Simulation summary

Formula; Space group; System; Functional; Result
GeTi3O8; R3m; (0001) in-plane biaxial strain of +3.6%; LDA; "energy relative to the unstrained cell 22.28 meV/atom; mean in-plane stress, positive in tension 4.502 GPa"
SrCaCd4Bi4; P2/m; -1.5% biaxial strain in the (001) plane; PET-MAD-S 1.6 (machine-learned potential); "energy relative to the unstrained cell 3.116 meV/atom; mean in-plane stress, positive in tension -1.054 GPa"
GeSi2N4; Cc; -1% uniaxial strain along [001]; GFN1-xTB (tight binding); "energy relative to the unstrained cell 0.986 meV/atom; uniaxial stress, positive in tension -2.916 GPa"
Sn2GeSiO8; Cmm2; [001] axis strained uniaxially by -3%; PBE+D3(BJ); "energy relative to the unstrained cell 11.69 meV/atom; uniaxial stress, positive in tension -12.04 GPa"
InAlPSb; P-4m2; uniaxial ε_[100] = -3%, ε⊥ = 0; PBEsol; "energy relative to the unstrained cell 8.474 meV/atom; uniaxial stress, positive in tension -3.305 GPa"
calcium zirconate; P3m1; (0001) in-plane biaxial strain of +2%; LDA; "energy relative to the unstrained cell 9.039 meV/atom; mean in-plane stress, positive in tension 6.027 GPa"
orthorhombic perovskite lanthanum scandate; -; (001) in-plane biaxial strain of -2.4%; PBE; "energy relative to the unstrained cell 13.31 meV/atom; mean in-plane stress, positive in tension -6.618 GPa"
K2TaNbO6; R3m; (0001) in-plane biaxial strain of -2.25%; PET-OMat-S (machine-learned potential); "energy relative to the unstrained cell 12.27 meV/atom; mean in-plane stress, positive in tension -6.807 GPa"